Relaxed structures from a DFT study of the reaction Ru(C6H6)(tmm)* → Ru(CH2C(CH)CH2)(C6H6)* + H* on Ru(0001) precovered with 10.1 H per nm²

They can include metastable forms and reference structures, such as a clean host or a free molecule. Learned potentials proposed many of the starting structures, and made any amorphous part.

A slab (H16Ru100), relaxed in rev-vdW-DF2 with the first 50 atoms held:
116
Lattice="13.5531 0 0 -6.7765 11.7373 0 0 0 27.5" pbc="T T F"
Ru 0 1.565 6
Ru 2.711 1.565 6
Ru 5.421 1.565 6
Ru 8.132 1.565 6
Ru 10.842 1.565 6
Ru -1.355 3.912 6
Ru 1.355 3.912 6
Ru 4.066 3.912 6
Ru 6.777 3.912 6
Ru 9.487 3.912 6
Ru -2.711 6.26 6
Ru 0 6.26 6
Ru 2.711 6.26 6
Ru 5.421 6.26 6
Ru 8.132 6.26 6
Ru -4.066 8.607 6
Ru -1.355 8.607 6
Ru 1.355 8.607 6
Ru 4.066 8.607 6
Ru 6.776 8.607 6
Ru -5.421 10.955 6
Ru -2.711 10.955 6
Ru 0 10.955 6
Ru 2.711 10.955 6
Ru 5.421 10.955 6
Ru 1.355 0.782 8.138
Ru 4.066 0.782 8.138
Ru 6.777 0.782 8.138
Ru 9.487 0.782 8.138
Ru 12.198 0.782 8.138
Ru 0 3.13 8.138
Ru 2.711 3.13 8.138
Ru 5.421 3.13 8.138
Ru 8.132 3.13 8.138
Ru 10.843 3.13 8.138
Ru -1.355 5.477 8.138
Ru 1.355 5.477 8.138
Ru 4.066 5.477 8.138
Ru 6.777 5.477 8.138
Ru 9.487 5.477 8.138
Ru -2.711 7.825 8.138
Ru 0 7.825 8.138
Ru 2.711 7.825 8.138
Ru 5.421 7.825 8.138
Ru 8.132 7.825 8.138
Ru -4.066 10.172 8.138
Ru -1.355 10.172 8.138
Ru 1.355 10.172 8.138
Ru 4.066 10.172 8.138
Ru 6.777 10.172 8.138
Ru -0.002 1.564 10.267
Ru 2.711 1.562 10.266
Ru 5.424 1.564 10.252
Ru 8.136 1.559 10.266
Ru 10.85 1.562 10.262
Ru -1.354 3.91 10.263
Ru 1.359 3.912 10.276
Ru 4.07 3.914 10.265
Ru 6.773 3.916 10.266
Ru 9.486 3.909 10.272
Ru -2.709 6.261 10.265
Ru 0.001 6.257 10.257
Ru 2.71 6.262 10.26
Ru 5.422 6.262 10.255
Ru 8.133 6.261 10.258
Ru -4.069 8.604 10.27
Ru -1.354 8.608 10.277
Ru 1.361 8.603 10.258
Ru 4.066 8.608 10.269
Ru 6.775 8.611 10.268
Ru -5.422 10.954 10.261
Ru -2.712 10.954 10.264
Ru 0.006 10.953 10.265
Ru 2.717 10.951 10.256
Ru 5.416 10.952 10.252
Ru 12.202 0.739 12.343
Ru 2.722 7.828 12.327
Ru 5.414 7.829 12.326
Ru 4.079 10.164 12.325
Ru 6.748 10.178 12.34
Ru 1.361 0.783 12.36
Ru 4.087 0.799 12.364
Ru 6.76 0.791 12.367
Ru 9.488 0.766 12.36
Ru 0.005 3.105 12.396
Ru 2.722 3.125 12.362
Ru 5.423 3.106 12.365
Ru 8.125 3.124 12.362
Ru 10.839 3.11 12.392
Ru -1.337 5.488 12.386
Ru 1.374 5.509 12.367
Ru 4.067 5.493 12.359
Ru 6.762 5.487 12.362
Ru 9.473 5.486 12.39
Ru -2.709 7.828 12.396
Ru 0.035 7.821 12.366
Ru 8.088 7.824 12.369
Ru -4.062 10.19 12.391
Ru -1.352 10.174 12.362
Ru 1.371 10.165 12.358
H 1.35 2.333 13.434
H 9.485 2.324 13.423
H 12.193 2.317 13.421
H -2.709 4.694 13.405
H 0.004 4.708 13.411
H 2.73 4.742 13.421
H 5.417 4.727 13.422
H 8.111 4.708 13.419
H -1.334 7.035 13.424
H 9.461 7.039 13.422
H -2.716 9.406 13.432
H 0.052 9.383 13.421
H 8.084 9.394 13.41
H -4.066 11.734 13.434
H 1.384 11.715 13.424
H 5.422 1.559 13.482
